Calculated properties

With PBEsol, we obtain for a Sn atom occupying an Al lattice site (Sn_Al) (site 1 of 4) in rhombohedral CuAl3 intermetallic (R-3m) (sublattice concentration 1/24) an electronic density of states near the Fermi level (within about 0.4 eV) of 0.390 states/eV per atom.
With PBEsol, we obtain for Ta substituting for Zr (site 3 of 3) in Zr5Ru6Al (C2/m) (1 in 10) an electronic density of states near the Fermi level (within about 0.4 eV) of 0.273 states/eV per atom.
With r2SCAN+SOC, we obtain for orthorhombic Mo2Al2B7C (Fmm2) (distant dopant pair) an electronic density of states near the Fermi level (within about 0.4 eV) of 0.251 states/eV per atom.
Calculations on a neutral Ni-on-Al antisite (site 4 of 6) in Ti4NiAgAl6 (Imm2) (24-atom cell) with HSE06 yield an electronic density of states near the Fermi level (within about 0.4 eV) of 0.522 states/eV per atom.
Calculations on a neutral Zn vacancy (site 1 of 3) in Zr2Zn3Ga3 (Pmmm) (32-atom cell) with HSE06 yield an electronic density of states near the Fermi level (within about 0.4 eV) of 0.262 states/eV per atom.
With PBEsol, we obtain for an Y atom occupying an In lattice site (Y_In) in L12 Pt3In (Pm-3m) (25% Y doping) an electronic density of states near the Fermi level (within about 0.4 eV) of 0.648 states/eV per atom.
With HSE06, we obtain for a neutral Ru-on-Al antisite defect (Ru_Al) (next to 4 Rh and 4 Ru) in tetragonal Ru2Rh3CoAl6 intermetallic (I4/mmm) (24 atoms/cell) an electronic density of states near the Fermi level (within about 0.4 eV) of 0.208 states/eV per atom, a spin polarization P close to the Fermi level of 1.30 % and a highest spin magnetic moment among all atomic sites of 1.690 μ_B.
With PBEsol, we obtain for a Ga atom occupying a Si lattice site (Ga_Si) (site 2 of 2) in rhombohedral Ti2Si2MoC5 (R3m) (sublattice concentration 1/8) an electronic density of states near the Fermi level (within about 0.4 eV) of 0.327 states/eV per atom.
Calculations on a neutral interstitial N atom (N_i) in trigonal niobium tungsten aluminum carbide Nb3WAl2C2 (P3m1) (32 atoms/cell) with TM yield an electronic density of states near the Fermi level (within about 0.4 eV) of 0.380 states/eV per atom.
With r2SCAN, we obtain for a Sr atom occupying a La lattice site (Sr_La) (site 1 of 2) in monoclinic lanthanum platinum selenide La6PtSe5 (C2/m) (sublattice concentration 1/18) an electronic density of states near the Fermi level (within about 0.4 eV) of 0.611 states/eV per atom.
With GAM, we obtain for a Si atom occupying an Al lattice site (Si_Al) (next to 9 Al and 3 Mo) in rhombohedral MoAl5 intermetallic (R-3c) (sublattice concentration 1/40) an electronic density of states near the Fermi level (within about 0.4 eV) of 0.294 states/eV per atom.
With MVS, we obtain for W substituting for Nb in Nb2Ru6B (Fm-3m) (1 in 8) (remark: doubtful: the average over energy may be far from the value at the Fermi level itself, and can even change the other way) an electronic density of states near the Fermi level (within about 0.4 eV) of 0.681 states/eV per atom.
With PBEsol, we obtain for orthorhombic silver germanide Ag25Ge2 (Immm) (near configuration) (remark: doubtful) an electronic density of states near the Fermi level (within about 0.4 eV) of 0.237 states/eV per atom and a defect pairing energy (negative when pairing is favourable) of -0.057 eV.
With MGGAC, we obtain for Ir substituting for Al in Al (Immm) (1 in 48) an electronic density of states near the Fermi level (within about 0.4 eV) of 0.354 states/eV per atom.
With PBEsol, we obtain for a Sc atom occupying a Cr lattice site (Sc_Cr) in A15 Cr3Rh (Pm-3n) (sublattice concentration 1/24) (remark: doubtful) an electronic density of states near the Fermi level (within about 0.4 eV) of 1.404 states/eV per atom, a spin polarization P close to the Fermi level of 1.45 %, a total magnetic moment per cell of 1.773 μ_B and a highest spin magnetic moment among all atomic sites of 0.669 μ_B.
With HSE06, we obtain for the neutral Ge vacancy (V_Ge) (9-fold site) in tetragonal Ca5Ge3H (I4/mcm) (36 atoms/cell) an electronic density of states near the Fermi level (within about 0.4 eV) of 0.334 states/eV per atom.
With LDA, we obtain for a neutral Te-on-Ti antisite in ZrTiTe4 (P2/m) (24-atom cell) an electronic density of states near the Fermi level (within about 0.4 eV) of 0.422 states/eV per atom.
Calculations on a Nb atom occupying a Mo lattice site (Nb_Mo) (next to 4 S and 2 Se) in monoclinic ordered MoVS1.5Se2.5 (Pm) (sublattice concentration 1/4) with MVS (remark: doubtful: the cells may be in different spin or electronic states, so their differences needn't come from the stated change) yield an electronic density of states near the Fermi level (within about 0.4 eV) of 0.442 states/eV per atom and a total magnetic moment per cell of 3.611 μ_B.
With HSE06, we obtain for tetragonal lanthanum tungsten nitride La3W2N6 (I4/mmm) an electronic density of states near the Fermi level (within about 0.4 eV) of 0.265 states/eV per atom.
Calculations on monoclinic Pd4Cu3InSn intermetallic (Cm) with HSEsol yield an electronic density of states near the Fermi level (within about 0.4 eV) of 0.249 states/eV per atom and a mixing energy relative to Pd4Cu3Sn2 and Pd4Cu3In2 in the C2/m structure of -3.018 meV/atom.
Calculations on hexagonal calcium cobalt arsenide CaCo6As4 (P-6m2) with HSE06 yield an electronic density of states near the Fermi level (within about 0.4 eV) of 0.415 states/eV per atom.
Calculations on a neutral interstitial C atom (C_i) in cubic Cu7Zn intermetallic (Fm-3m) (32 atoms/cell) with r2SCAN+D3(BJ) yield an electronic density of states near the Fermi level (within about 0.4 eV) of 0.282 states/eV per atom.
Calculations on a neutral Sb vacancy in Ti4AuSbN2 (P-6m2) (32-atom cell) with r2SCAN yield an electronic density of states near the Fermi level (within about 0.4 eV) of 0.633 states/eV per atom.
Calculations on Ga substituting for Al in Nb6WAl (Pm-3) (1 in 4) with HSE06 yield an electronic density of states near the Fermi level (within about 0.4 eV) of 0.620 states/eV per atom.